Calculated properties

When ZrNi$_{2}$In$_{5}$ (space group I4/mmm) (biaxially strained by +1% in the (001) plane) is calculated with r2SCAN, the average volume per atom is 18.9 A^3/atom.
We ran r2SCAN on CsCdAs$_{3}$O$_{6}$ (space group R3) (remark: doubtful) and found that its orientationally averaged effective hole mass (harmonic average) is 1.086 m0.
We ran PBEsol on Mg$_{2}$YSbO$_{6}$ (space group R3) (+3.6% shear, axes [0001] and [1-100]) and found that its calculated energy gap is 3.33 eV.
When Ru$_{7}$Al (space group I4/mmm) is calculated with HSE12, the density of electronic states g(E) within roughly 0.2 eV on either side of the Fermi level is 0.637 states/eV per atom.
When Zr$_{2}$AuGa$_{3}$ (space group R-3m) (biaxially strained by +2.4% in the (11-20) plane) is calculated with r2SCAN, the average volume per atom is 18.0 A^3/atom.
When CrPt$_{2}$Cd (space group P4/mmm) (+2.4% [110] uniaxial strain, lateral dimensions fixed) is calculated with r2SCAN, the calculated energy gap is 0.00 eV.
We ran HSE12 on BaCaAl4O8 (space group Pm) (-2.25% biaxial strain in the (100) plane, other dimensions held) and found that its calculated lowest direct band-gap energy E$_{dir}$ is 6.807 eV and its median ħω of optical transitions is 14.79 eV.
When CoCu (space group P4/nmm) (at 10 GPa) is calculated with WC, the density of electronic states g(E) within roughly 0.2 eV on either side of the Fermi level is 0.977 states/eV per atom, the mean carrier speed at the Fermi energy is 3.041 10⁵ m/s, the spin polarization around the Fermi energy is -63.53 % and the largest on-site spin moment is 1.506 μ_B.
We ran PBEsol on LaCo2GeSb (space group P4/nmm) and found that its density of electronic states g(E) within roughly 0.2 eV on either side of the Fermi level is 0.829 states/eV per atom, its spin polarization around the Fermi energy is 8.36 % and its largest on-site spin moment is 0.606 μ_B.
We ran PET-MAD-S 1.6 (machine-learned potential) on CsRbMg2Bi2 (space group P4mm) (remark: without LO-TO splitting) and found that its maximum zone-center phonon frequency (no LO-TO splitting) is 247 cm-1.
We ran HSE06 on Al$_{5}$Sb$_{3}$Se$_{3}$ (space group Pmm2) and found that its effective mass of electrons is 0.24 m0.
We ran rVV10 on CrFe$_{5}$Pd$_{2}$ (space group I4/mmm) (keeping the CrFe$_{5}$Cu$_{2}$ lattice) (remark: doubtful) and found that its total magnetic moment per atom is 0.83 μB per atom.
When B$_{4}$Al$_{3}$NAs$_{6}$ (space group R3m) is calculated with r2SCAN, the density of electronic states g(E) within roughly 0.4 eV on either side of the Fermi level is 0.064 states/eV per atom.
When CrB-type YGe (space group Cmcm) is calculated with r2SCAN, the calculated energy gap is 0.00 eV. In experiments on it, the band gap is 0 eV (metallic, no gap).
We ran LDA on ordered Hf$_{0.5}$Zr$_{0.5}$CoNiZn (space group P-4m2) (remark: doubtful: it includes the strain energy of another functional's geometry) and found that its heat of formation is -0.39 eV atom⁻¹.
When YIrGe$_{2}$ (space group Cmcm) (at 3 GPa) is calculated with r2SCAN, the calculated energy gap is 0.00 eV.